Calculated properties

At the PBEsol on HSE06 geometries level, the Ag(Ga) defect in wurtzite GaN (charge -1, spin 1/2, about C3v symmetry, nucleus: Ga with 4 N at 1.88 to 1.96 Å, 3.87 Å from the atom with the most spin, mean of 6 alike) shows a ⁶⁹Ga quadrupolar coupling constant CQ of -17.4 MHz and an integrated spin magnetization in the atom's Voronoi volume of -0.001 electrons.